DFT results

We ran HSE06 hybrid DFT on a missing Si atom neighboring an O dopant on a C site in β-carborundum (3C stacking, S = 1 center with charge 0, roughly C_3v-symmetric) and found that its net spin on all the C atoms is 1.92 electrons, its net spin on all the O atoms is 0.00 electrons and its net spin on all the Si atoms is 0.08 electrons.
When a C dopant on an O site in alpha-quartz silicon dioxide in P3₂21, trigonal (0 charge state, S = 1, near-C1 symmetry) is calculated with DD-PBE0 on HSE06 geometries, the net spin on all the C atoms is 1.73 electrons, the net spin on all the O atoms is 0.19 electrons and the net spin on all the Si atoms is 0.09 electrons.
When C on O's site in monoclinic HfO2 in P21/c (charge -1, spin 1/2, on the O site with 4 Hf at a mean 2.20 Å, about C1 symmetry) is calculated with r2SCAN on HSE06 geometries (remark: this charge is never the stable one), the net spin on all the C atoms is 0.68 electrons, the net spin on all the Hf atoms is 0.12 electrons and the net spin on all the O atoms is 0.20 electrons.
We ran HSE06 hybrid DFT on C on Si's site next to interstitial H in beta-Si3N4 in P63/m (charge 0, spin 1/2, about Cs symmetry) (remark: this charge is never the stable one) and found that its net spin on all the C atoms is 0.61 electrons, its net spin on all the H atoms is 0.02 electrons, its net spin on all the N atoms is 0.27 electrons and its net spin on all the Si atoms is 0.10 electrons.